Task: estimate the HSE06 hybrid DFT result for FeGa$_{2}$Se$_{4}$ in I-4.
Answer: refractive index 2.59

When AgInSe2 (I-42d) is measured, the refractive index is 2.62 (chalcopyrite, at 10600 nm) and the size of the birefringence is 0.003 (ne > no).
Task: estimate the r²SCAN+rVV10 with independent particles and G0W0's gap result for chalcopyrite AgInSe$_{2}$ (after r2SCAN+rVV10 structural relaxation) (remark: at long wavelengths).
Answer: refractive index 2.71 and birefringence 0.00863